DFT results

With DFT (r2SCAN), we obtain for Ba3SrHf2S8 (space group C2) (remark: without LO-TO splitting) a top optical phonon of 387 cm⁻¹. Calculations on TiNiPd2 (space group F222) with DFT (LDA) yield a volume of 13 Å³ per atom.